First-principles data

formula & symmetry & case & theory & remark & bulk modulus [GPa] & experiment \\
\hline
tetragonal SnCoSm & P4/nmm & - & PET-OMat-S (machine-learned potential) & - & 69 & - \\
Nb2Ga & I4/mmm & - & GGA-PBEsol & - & 173 & - \\
monoclinic Sn2BaRb2Se4 & C2/m & - & PET-OMat-S (machine-learned potential) & - & 17 & - \\
trigonal Cu2DyLaSi2 & P-3m1 & - & SevenNet-0 (machine-learned potential) & - & 87 & - \\
Sr4AsBr5 & C2/m & - & r2SCAN meta-GGA & - & 18 & - \\
tetragonal LiAg4Sc5 & P4/mmm & - & r2SCAN meta-GGA & - & 68 & - \\
orthorhombic Ga4AuPdSc2 & Amm2 & - & MACE-MPA-0 (machine-learned potential) & - & 102 & - \\
orthorhombic RhIrMoTa & Pmmm & at the lattice parameters of WMoIrRh & r2SCAN meta-GGA & - & 334 & - \\
Ta4Au & Fmmm & - & EAM (force field) & doubtful: it relaxed to a cell whose proportions differ from the given one's by over 8% & 168 & - \\
Co3Ag2Cu2 & Cm & - & EAM (force field) & - & 134 & - \\
Ni7Ag2 & P-62m & on the lattice of Ni7Cu2 & MACE-MPA-0 (machine-learned potential) & - & 295 & - \\
RbNa2Bi & Pmmn & - & GGA-PBEsol & - & 12 & - \\
MnIrCoGe & F-43m & - & GGA-PBEsol & - & 235 & - \\
PbTiGe2O7 & C2 & - & SevenNet-0 (machine-learned potential) & - & 104 & - \\
pyrite-type SiO2 & - & - & AM05 & - & 331 & SiO2 (amorphous, fused silica): bulk modulus = 37 GPa (298 K, adiabatic) \\
rhombohedral TlLaS2 & R-3m & - & r2SCAN meta-GGA & - & 44 & - \\